DFT results

At the r2SCAN+rVV10 level, the reaction Si(NCO)4 → Si(NCO)3* + NCO* on bare Cu(111) (0.88 nm² cell) (remark: an unconfirmed saddle) shows a Bader charge of the reacting Cu atom at the transition state of -0.09 e, a Bader charge of the reacting Si atom at the transition state of 3.04 e and a Bader charge of the reacting N atom at the transition state of -1.69 e.